Crystal; Symmetry; System; Theory; Remark; Computed band gap [eV]
TaNb3P4; C2; -1.5% biaxial strain in the (001) plane; HSEsol; doubtful: the step to a band edge, which was taken from another method's bands, may not hold here; 0.25